Calculated properties

[DFT (r2SCAN)] non-crystalline In–Ga–Zn oxide with [In]:[Ga]:[Zn] = 1:3:6, Zn atom (bonded to 4 O; to 5 O without the defect; 2.41 Å from the defect) at an O vacancy (charge +2; the missing O was bonded to 1 Ga and 2 Zn; nearest metals Zn at 2.3 Å, Zn at 2.4 Å, Ga at 2.5 Å, Zn at 2.9 Å and Ga at 3.0 Å) (remark: such values missed their lab check; a learned potential made the glass): ⁶⁷Zn quadrupole coupling constant (C_Q) = 34.4 MHz, η (EFG) = 0.10